Calculated properties

(010) Sr₂ZnNBi surface (P2₁/m), 4.2 Å thick layer | vdW-DF-cx | electron affinity (EA): 1.42 eV
BaPd₂Al₉ (P6/mmm), point defect Al(Pd)⁰, 24-atom supercell | DFT-r2SCAN | average nearest-neighbor outward relaxation at the defect site: 0.023 Å | maximum host-atom displacement: 0.024 Å
Sn₃Ge₄ (R-3m), point defect Al(Ge) (site 2 of 4), sublattice concentration 1/24 | DFT-HSE06 | density of states N(E) averaged over approximately EF ± 0.4 eV: 0.110 states/eV per atom
MgPtCu4 (F-43m), In substituting for Mg, 1 in 4 | rev-vdW-DF2 | density of states N(E) averaged over approximately EF ± 0.4 eV: 0.362 states/eV per atom
SrAg₄In₈ (C2/m), point defect Ag(In)⁰ (10-fold site), 26-atom simulation cell, with respect to the elemental phases | PET-OMat-S (machine-learned potential) | defect formation enthalpy ΔHf: -0.29 eV
NbRhAl₂, slab cut parallel to the (110) plane, film thickness ~8 Å, plane indexed on the ordered lattice, Co replacing the outermost Al atoms | DFT-HSE06 | density of states N(E) averaged over approximately EF ± 0.2 eV: 0.450 states/eV per atom | DOS spin polarization near EF: 20.04 % | maximum spin magnetic moment on a single atom: 1.950 μ_B
ScZrTe (P4/nmm), point defect In(Sc), sublattice concentration 1/8 | mBEEF (remark: doubtful: it includes the strain energy of another functional's geometry) | substitution energy: 2.42 eV
CuHg₂GaS₄ (I-4) | DFT-HSE06 | computed max. energy gap near EF: 0.992 eV | computed energy separation between the highest filled and lowest empty states: 0.992 eV
(100) LaCu₂GaGe surface (P4/nmm), 8.4 Å thick layer | DFT-HSE06 | work function: 4.01 eV
(010) MgHg₄SeTe₄ surface (Imm2), 4.6 Å thick layer | DFT (LDA) | ionization potential (IP): 5.44 eV
HfV₈W₃ (P3m1) | DFT-PBEsol | density of states N(E) averaged over approximately EF ± 0.4 eV: 0.724 states/eV per atom
geikielite (magnesium titanate), point defect Mn(Mg), sublattice concentration 1/8 | DFT-HSE06 | computed max. energy gap near EF: 3.366 eV | computed energy separation between the highest filled and lowest empty states: 3.366 eV | net spin magnetization integrated over the cell: 5 μ_B | maximum spin magnetic moment on a single atom: 4.304 μ_B; vs expt.: undoped MgTiO3 (R-3): band gap 3.7 eV (298 K)
BiAlB₂O₆ (C2) | DD-r²SCANH | computed max. energy gap near EF: 7.298 eV | computed energy separation between the highest filled and lowest empty states: 7.298 eV
CaLaCo4 (F-43m), neutral Co-on-Ca antisite, 24-atom cell | DFT-HSE06 (remark: doubtful: the run may have ended in a false, metastable or unconverged electronic or spin state) | density of states N(E) averaged over approximately EF ± 0.4 eV: 0.394 states/eV per atom | DOS spin polarization near EF: -25.03 % | net spin magnetization integrated over the cell: 23.57 μ_B | maximum spin magnetic moment on a single atom: 1.817 μ_B
(100) LaRu₂GeN surface (Cmcm), 3.9 Å thick layer | DFT-HSE06 (remark: doubtful: it includes the strain energy of another functional's geometry) | surface formation energy: 1.57 J/m²
(110) Sc₃PdNi₂ surface (P4/mmm), 9.0 Å thick layer | r²SCAN+rVV10 | surface formation energy: 1.56 J/m²
YGe₂TaO₈ (I-4), point defect Va(O)⁰ (site 1 of 2), 24-atom simulation cell, with respect to the elemental phases | DFT-HSE06 | defect formation enthalpy ΔHf: 3.86 eV
Sc₄GaC₂Sb (P-6m2) | DFT-PBEsol | C33: 191.1 GPa | C44: 56.39 GPa | Poisson's ratio (Voigt–Reuss–Hill average): 0.235 | polycrystalline longitudinal sound velocity: 6.225 km/s | transverse sound velocity vt of the polycrystalline aggregate: 3.663 km/s | θD from elastic constants: 468.8 K
Sc₅SbTe₅ (P-1), point defect Sb(Te)⁰ (site 2 of 3), 33-atom supercell | DFT-r2SCAN | average nearest-neighbor outward relaxation at the defect site: -0.065 Å | maximum host-atom displacement: 0.073 Å
Hf₄IrAu (P4/mmm) | HSE12 | density of states N(E) averaged over approximately EF ± 0.4 eV: 0.341 states/eV per atom
Mo₆PtNi (P4/mmm), point defect Mo(Pt)⁰, 32-atom supercell | AM05 | density of states N(E) averaged over approximately EF ± 0.4 eV: 0.943 states/eV per atom
In2Ga2STe3 (R3m), neutral Te-on-In antisite (next to 3 S and 3 Te), 32-atom cell, from the pure elements | DFT-PBEsol (remark: doubtful) | defect formation enthalpy ΔHf: 0.90 eV
Ni₇Ge (P-6m2), point defect Co(Ni) (site 1 of 3), dopant: Co, 2.38% | DFT-r2SCAN | cell length a: 4.954 Å | lattice parameter c: 4.073 Å | doped-site bond distance d_avg, averaged over the 12 nearest neighbours: 2.476 Å | volume change per atom: 0.078 %
MnAuZn₆ (P4/mmm) | PBEsol+DMFT | largest persistent d-electron local moment in the paramagnet: 2.715 μ_B | highest instantaneous on-site magnetic moment of the d electrons: 2.984 μ_B
BeHg₃Te₄ (I-42m), point defect Cd(Hg) (site 2 of 2), sublattice concentration 1/12 | DFT-r2SCAN | substitution energy: -0.73 eV
Fe₂CoGa (P4/mmm), point defect Sn(Ga), sublattice concentration 1/8 | DFT-r2SCAN | substitution energy: 1.20 eV
Cs₄TlCl₅ (I4) | N12 (remark: doubtful) | me*: 0.98 m_e
MnIr5, (010) film, about 11 Å thick, with Pt for the outermost Ir | DFT-PBEsol | work function: 5.38 eV
NbMoSe₂Te₂ (Cm) | rev-vdW-DF2 | average volume per atom: 23.4 Å³ per atom
TaTiNb₁₆ (C2/m) | DFT-PBEsol | calculated density: 9.088 g/cc | mean NN distance: 2.817 Å | cell length a: 10.32 Å | lattice constant b: 9.801 Å | lattice parameter c: 6.533 Å | conventional unit cell angle β: 108.4 °
Mg₃Sc₉O₂ (P-3m1), point defect Zn(Mg) (site 1 of 2), sublattice concentration 1/6 | DFT-HSE06 | density of states N(E) averaged over approximately EF ± 0.4 eV: 0.640 states/eV per atom
4Hc-TaSe2 (P63mc), Na substituting for Ta (site 1 of 2), 1 in 12 | r²SCAN+D3(BJ) (remark: doubtful: a label or description may not fit the structure that was computed) | density of states N(E) averaged over approximately EF ± 0.4 eV: 0.547 states/eV per atom